{"compound": "K2PtSe2", "space_group": "Immm", "method": "hybrid DFT (HSE06)", "calculated least direct gap [eV]": 2.63}
{"compound": "RbAsCl4", "space_group": "P21/c, no. 14", "method": "hybrid DFT (HSE06)", "calculated least direct gap [eV]": 4.60}